Calculated properties

Q: What does harmonic transition-state theory on optB88-vdW//rev-vdW-DF2 give for the dissociation step cyclo[CH(O)CHCHCHCHCH]_ads → C6H6_ads + O_ads on the Ru(10-15) slab (remark: the same calculation in rev-vdW-DF2 missed its lab check on barriers)?
A: The log10 of the forward rate constant in s⁻¹ (200 °C) is 8.7, the log10 of the forward rate constant in s⁻¹ (300 °C) is 9.5, the log10 of the forward rate constant in s⁻¹ (400 °C) is 10.1 and the log10 of the backward rate constant in s⁻¹ (300 °C, per site at unit coverages) is -3.9.